First-principles data

- film of Cu(100) on In2S3(001): r2SCAN+rVV10 shortest distance across 2.34 Å, interface dipole -0.106 eV
- film of CuAl(11-2) on RbCaF3(110): r2SCAN+rVV10 shortest distance across 1.78 Å, interface dipole 1.69 eV
- film of Nb4N5(001) on PbSe(100): r2SCAN+rVV10 shortest distance across 2.61 Å, interface dipole -0.454 eV
- film of Al(110) on ZnGeAs2(110): r2SCAN+rVV10 shortest distance across 2.52 Å, interface dipole -0.537 eV
- Fm-3m Pt(111) on R-3m Ba3As2O8(0001): r2SCAN+rVV10 shortest distance across 2.95 Å, interface dipole 2.25 eV
- film of TiSi2(021) [Cmcm] on Sb2Se3(101): r2SCAN+rVV10 shortest distance across 2.27 Å, interface dipole 0.0327 eV
- film of NbTe4(100) on Na2PtO2(010): r2SCAN+rVV10 shortest distance across 2.75 Å, interface dipole 1.41 eV
- film of Re(10-11) on ZnO(11-20): r2SCAN+rVV10 shortest distance across 1.98 Å, interface dipole 0.477 eV
- I4/mcm Fe2B(101) on Fm-3m GeTe(110): r2SCAN+rVV10 shortest distance across 2.14 Å, interface dipole -0.547 eV
- film of TiN(100) on AgAlO2(10-10): r2SCAN+rVV10 shortest distance across 2.00 Å, interface dipole -1.00 eV
- film of RuAl(110) on KTbS2(10-14): r2SCAN+rVV10 shortest distance across 2.39 Å, interface dipole 1.59 eV
- Fm-3m ScS(100) on Pmn21 AgCu2PS4(010): r2SCAN+rVV10 shortest distance across 2.31 Å, interface dipole -1.69 eV
- film of SrF2(110) on trigonal SiO2(10-11), lattice match 2: r2SCAN+rVV10 shortest distance across 1.61 Å
- film of NdB6(111) on CdP2(110): r2SCAN+rVV10 shortest distance across 1.97 Å, interface dipole 0.249 eV
- film of Ga(001) on Bi2GeTe4(0001): r2SCAN+rVV10 shortest distance across 2.88 Å, interface dipole -0.000517 eV
- film of V2AlC(0001) on BaO(100): r2SCAN+rVV10 shortest distance across 1.74 Å, interface dipole 3.41 eV